Cd₂CsSe₃ (space group C2) / r2SCAN+rVV10 (remark: the crystal is unstable) / −ΔE_rxn for O₂ uptake: 3.40 eV per molecule